bare Si-Co-Si-terminated CoSi2(111) surface, full inhibitor layer of aniline (bound by aniline → C6H6N* + H*), inhibitor coverage 3.6 nm⁻² (molecules), 1.10 nm² cell by r2SCAN+rVV10 -> mean nitrogen-cobalt bond length to the surface 2.12 Å, mean nitrogen-silicon bond length to the surface 1.79 Å, average Bader partial charge of the largest surface-bound fragment of a molecule -0.71 e, supercell dipole moment change from the uninhibited surface, positive when the positive end points to the vacuum 1.04 e Å